{"compound": "CrPO5", "system": "S_{P} center in a sheet, 1 in 4", "method": "r2SCAN meta-GGA", "net spin magnetic moment per cell [μB]": 5, "largest on-site spin moment [μB]": 1.063}
{"compound": "Cs2ZrO3", "space_group": "Cmcm", "system": "neutral Zr vacancy, 36-atom cell", "method": "DFT-LDA", "net spin magnetic moment per cell [μB]": 4, "largest on-site spin moment [μB]": 1.119}
{"compound": "Cd2HgS2Te", "space_group": "I-4m2", "system": "P_{Te} center, 1 in 5", "method": "r2SCAN meta-GGA", "remark": "doubtful", "net spin magnetic moment per cell [μB]": 0.500, "largest on-site spin moment [μB]": 0.128}
{"compound": "MgS", "space_group": "F-43m", "system": "neutral Va_{Mg} center, 54-atom cell", "method": "r2SCAN meta-GGA", "net spin magnetic moment per cell [μB]": 2, "largest on-site spin moment [μB]": 0.282}